{"formula": "RbBa2NpO5", "sg": "Immm, orthorhombic", "xc": "r2SCAN+U", "net magnetic moment μ [μ_B/atom]": 0.0}
{"formula": "Ca3Mg2V3O12", "sg": "I4_1/acd, tetragonal", "xc": "r2SCAN+U", "E_f [eV per atom]": -3.0}